Computed values

Within r2SCAN+rVV10, GaMnSi (Pnma) (remark: doubtful) is found to have a me* of 0.93 m_e.
TlBiF₆ (Fm3̄m) (uniaxial strain ∥ [001]: +2.4%, transverse dimensions constant) was studied in GLLB-SC (remark: doubtful: the differences between the cells may be largely numerical noise or rounding), where its me* equals 0.52 m_e.
Within HSE06, Ba₂SbTaO₆ (C2/m) (remark: doubtful) is found to have a me* of 0.48 m_e.
Within MS-B86bl, ordered CdGe₀.₅Si₀.₅N₂ (I4̄2m) (under biaxial strain of -1.5% in the (001) plane) is found to have a me* of 0.15 m_e.
Within vdW-DF-C09, SnCsSb (P6₃mc) is found to have a me* of 0.39 m_e.
Al₄HgAs₄Se (R3m) was studied in BLYP, where its me* equals 0.11 m_e.
Within PBEsol, MgBe3Se4 (P-43m) (+3% biaxial strain in the (001) plane) is found to have a me* of 0.45 m_e.
Within PBEsol, CrCsTe₂ (R3m) (under biaxial strain of -0.5% in the (0001) plane) is found to have a me* of 0.33 m_e.